DFT results

According to MACE-MPA-0 (machine-learned potential), tetragonal BaNi2As2 (space group I4/mmm, no. 139) (under biaxial strain of +2.25% in the (001) plane) has a volume of 20.6 Å³/atom.
According to HSE06@PBE, a freestanding sheet of CdI2 (cadmium iodide) (biaxial strain ε_∥ = -3%) has an ionization energy of 6.55 eV.